{"formula": "Ni₄Ru₂Si₁₀VW", "sg": "C2", "xc": "optB88-vdW", "remark": "doubtful: it includes the strain energy of another functional's geometry", "formation energy [eV per atom]": -0.22}
{"formula": "Ta₂MoCo₈Ni intermetallic", "sg": "P3m1", "xc": "PET-OMat-S (machine-learned potential)", "volume [Å³ per atom]": 12.1}
{"formula": "TiMoRu2", "sg": "P4/mmm", "case": "+0.8% biaxial strain in the (100) plane", "xc": "DFT (r2SCAN)", "lattice constant c [Å]": 6.600, "density [g/cm³]": 9.772, "mean distance to the nearest neighbour [Å]": 2.646, "shortest distance from Ti to its first shell of neighbours [Å]": 2.611, "longest distance from Ti to its first shell of neighbours [Å]": 2.611, "strain normal to the (100) plane [%]": -0.604}
{"formula": "CuGa₂Te₄ (copper gallium telluride)", "sg": "I-42m", "case": "I-42m starting geometry", "xc": "DFT-PBEsol", "elastic constant C33 [GPa]": 50.46, "elastic constant C44 [GPa]": 22.60, "energy relative to the Fmm2 structure [meV/atom]": -0.71, "Poisson's ratio (Hill average)": 0.309, "longitudinal speed of sound in a polycrystal [km/s]": 3.124, "transverse speed of sound in a polycrystal [km/s]": 1.642}
{"formula": "Li₃PuO₄ (lithium plutonium oxide)", "sg": "I4/mmm", "xc": "PBEsol+U", "largest spin moment on one atom [μB]": 3.578}
{"formula": "Pt₂Si₃ (platinum silicide)", "sg": "P6₃/mmc", "case": "+2% isotropic strain within the (10-10) plane", "xc": "DFT-PBEsol", "calculated band gap [eV]": 0.00}
{"formula": "Mo₂GaC (molybdenum gallium carbide)", "sg": "C2/m", "xc": "hybrid DFT (HSE06)", "remark": "doubtful: it includes the strain energy of another functional's geometry", "formation energy [eV per atom]": -0.09}
{"formula": "Ba3Zn2Sn4", "sg": "C2/m", "case": "-1% biaxial strain in the (001) plane", "xc": "DFT-PBEsol", "density of states within about 0.2 eV of the Fermi level [states/eV per atom]": 0.298, "energy relative to the unstrained cell [meV/atom]": 1.934, "mean in-plane stress, positive in tension [GPa]": -0.994}